Computed values

Cd2Zn3SeSTe3 (Cm, monoclinic)
functional: HSE06 hybrid DFT
remark: doubtful: it includes the strain energy of another functional's geometry
energy of mixing ΔE_mix (reference states: Cd2Zn3S2Te3 and Cd2Zn3Se2Te3, both in space group R3m): -0.078 meV/atom